PET-MAD-S 1.6 (machine-learned potential) predicts that a 2D slab of Bi1 Sb1 Te3 has an energy of formation of -0.2 eV/atom.

DFT (LDA) gives Sc2InAlN4 (space group P2/m) a shear modulus (Hill average) of 137.4 GPa, a Young's modulus (Hill average) of 342.8 GPa, a Poisson's ratio (Hill average) of 0.248, a longitudinal speed of sound in a polycrystal of 8.537 km/s and a transverse speed of sound in a polycrystal of 4.945 km/s.

DFT-PBEsol predicts that Cd4 Sc1 (space group I4/m, no. 87) has a volume of 21 Å³/atom.

DFT (LDA) gives ordered Sc0.5Al0.5N (space group P-6m2, no. 187) (+3% shear strain between [1-100] and [0001]) a lowest optical phonon at the zone centre (negative if imaginary) of -54.35 cm⁻¹ and a mean electronic relative permittivity of 6.275.

optB86b-vdW predicts that La1 Mn1 O3 (space group Pnma, no. 62) (+1.6% biaxial strain in the (001) plane) has a net moment of 0.8 μB/atom.

DFT-r2SCAN gives Ti2Nb3VN6 (space group Cm) (remark: doubtful: it includes the strain energy of another functional's geometry) an energy of formation of -1.4 eV/atom.

rev-vdW-DF2 predicts that ordered In0.5Al0.5N (space group R3m, no. 160) has a volume of 13 Å³/atom.

DFT-r2SCAN predicts that TiSiN2O (space group Cc) (+1.2% biaxial strain in the (010) plane) has an energy relative to the unstrained cell of 2.402 meV/atom and a mean in-plane stress, positive in tension of 2.412 GPa.